The ligand transfer O* + SF4 → O-SF3* + F*, which hands F to a top Cu atom (originally bonded to 1 O) on clean Cu2O(111) slab (1.24 nm² supercell) was studied in r²SCAN+rVV10, where its F-Cu distance at the transition state (a bond that the reaction forms) equals 1.87 Å, its S-O distance at the transition state (a bond that the reaction forms) equals 1.97 Å, its S-F distance at the transition state (a bond that the reaction breaks) equals 2.00 Å and its lower bound on the transition state's imaginary frequency equals 110 cm-1.